Computed values

Within LDA, rhombohedral BaTiO3 (R3m) (+3% uniaxial strain along [0001], other dimensions held) is found to have a calculated bandgap of 2.38 eV. When unstrained BaTiO3 (tetragonal, P4mm) is measured, the band gap is 3.3 eV. MgBe2N2 (P-3m1) (at 1.5 GPa) was studied in HSE06@PBE, where its calculated bandgap equals 5.46 eV.